DFT results

[r2SCAN+SOC] CsNaOsO4 (space group I-4): valence spin splitting = 12 meV, conduction spin splitting = 48 meV, conduction spin splitting coefficient α = 0.21 eV Å